At the rSCAN level, Y2ScAlO6 [R-3] shows a volume of 11 Å³/atom. At the PBE level, LaSb2FeO6 [R3] (at 7.5 GPa) shows a largest spin moment on one atom of 4.079 μB. At the GFN1-xTB (tight binding) level, trigonal GeSi3C4 [P3m1] shows a shear modulus (Hill average) of 127.7 GPa, a Young's modulus (Hill average) of 314.3 GPa, an elastic constant C11 of 380.2 GPa, an elastic constant C12 of 118.8 GPa and an elastic constant C13 of 81.29 GPa. At the PBE+D3(BJ)+SOC level, orthorhombic CdHgBr2I2 [Pmm2] shows a hole mass (harmonic mean over directions) of 0.508 m_e.